compound & system & method & remark & hopping barrier within the (0 0 1) plane [eV] \\
\hline
wurtzite ZnO & Mg_i diffusion, +2 charge state & HSE06 & this method missed its lab check & 0.97 \\